First-principles data

| Compound | System | Functional | Remark | O 1s binding energy (referenced to the vacuum level of the adsorbate-free surface, calibrated to one measured line) [eV] | ΔE_B(O 1s) relative to the substrate line [eV] |
|---|---|---|---|---|---|
| (101) surface of α-cristobalite SiO2 bearing 2.4 trimethylsiloxy and 2.4 OH groups per square nanometer | O atom (in a molecule with no bond to the surface; bonded to C; accepting 2 H bonds from O) of intact adsorbed 2,2,6,6-tetramethyl-3,5-heptanedione (enol), surface coverage 0.61 nm⁻² | PBEsol ΔSCF on r²SCAN+rVV10 geometries | its lab check passed, but had no case like this; one of several forms of this termination | 537.05 | -0.17 |